DFT results

[PET-MAD-S 1.6 (machine-learned potential)] tetragonal Cs2PtH2 (I4/mmm): volume = 25.9 Å³ per atom
[r2SCAN meta-GGA] rhombohedral Hg2Zn4S5Se (R3m), (0001) biaxial strain, ε = +2%: theoretical smallest direct gap = 0.971 eV
[HSE06 hybrid DFT] Ti2Ni2GeSi (R3m): theoretical smallest direct gap = 1.520 eV
[DFT-LDA] monoclinic ScAlGe (P21/m): density of states within about 0.4 eV of the Fermi level = 0.343 states/eV per atom